[LDA] GeBiInS4, 2D form (remark: doubtful): E_vac − E_CBM = 5.72 eV